DFT results

When a (101̄0)-oriented slab of WV₂ (t_film ≈ 11 Å, surface ∥ parent {211}_cubic, outermost V → Cr) is calculated with r2SCAN, the vacuum work function is 4.33 eV.

When PtCoZr₂ [Pmc2₁, No. 26] is calculated with SCAN (remark: doubtful: it includes the strain energy of another functional's geometry), the ΔE_f is -0.84 eV/atom.

We ran r2SCAN+SOC on WHf₂Si₂ [P4/mbm, No. 127] and found that its DOS within ~0.4 eV of E_F is 0.283 states/eV per atom.

When Be6Cd2Zn4Te11Br [P3m1] (far pair) is calculated with HSE06 (remark: doubtful: it includes the strain energy of another functional's geometry), the pair interaction energy E_int (negative values indicate attraction) is -1.783 eV.